At the r2SCAN meta-GGA level, Hf2InN (10-11) (space group No. 194) (top layer N, then In and, on the other side, top layer In, then Hf) shows a mean surface energy γ of 1.61 J/m² and a mean tensile surface stress averaged over in-plane directions of 1.2 N/m.

At the r2SCAN meta-GGA level, O on P's site next to Zn on In's site in zinc-blende InP (space group F-43m) shows a minimum energy found with respect to the nearest pair for charge 0 and defect–defect distance 4.9 Å of 0.39 eV.

According to r2SCAN meta-GGA, ordered Hf0.875Ti0.125O2 (001) (space group No. 2) (top layer 2 O, then 2 Hf, 2 O, 2 O, 2 Hf and 2 O, from the bulk band edges) has an electron affinity χ of 3.50 eV.

According to r2SCAN with HSE06 band edges, Al at the Mg position (AlMg) in MgSn2O5 (space group No. 63) (in the growth limit that most favours this defect) has a formation energy (charge +1, Fermi level at VBM) of -2.36 eV and a formation energy (charge 0, Fermi level at VBM) of 1.19 eV.